Task: estimate the r²SCAN+rVV10 result for HfTiAlB6 in P-6m2.
Answer: total magnetic moment per atom 0.00 Bohr magnetons per atom

Task: estimate the hybrid DFT (HSE06) result for SrTa2N4 in Pnma.
Answer: total magnetic moment per atom 0.00 Bohr magnetons per atom

Task: estimate the DFT (r2SCAN) result for HoNbO3 in Ima2.
Answer: enthalpy of formation -3.35 eV/atom

Task: estimate the DFT (r2SCAN) result for calcium titanium trioxide in Pca21 (remark: without LO-TO splitting).
Answer: highest phonon wavenumber at q = 0 (without LO–TO splitting) 832 cm^-1